With HISS, we obtain for the (10-11) surface of CoCu (space group R-3m) (4.3 Å film) a calculated E$_{gap}$ of 0.0 eV. Calculations on the (110) surface of Pd8Te (space group I4/mmm) (11.7 Å film) with HISS yield a calculated E$_{gap}$ of 0.0 eV.